Calculated properties

We ran HISS on Ge dangling bond back-bonded to three Ge atoms, plus added OH, near the HfO2/Ge(001) interface (top interface HfO2/Ge(001), no. 1, 0.4 Å on the Ge side) (remark: one site in one model; the site was built around H, so may be tight; a lower structure may be missing; the passivant also bonds to other atoms; includes a wider rearrangement of the stack; not checked against measurements) and found that its passivation ΔE referenced to molecular O2 and H2, midgap Fermi level of Ge, negative if exothermic is -3.06 eV and its energy of passivation by H2O with elimination of 1/2 H2 (EF midway between the Ge VBM and CBM, negative if exothermic) is -0.30 eV.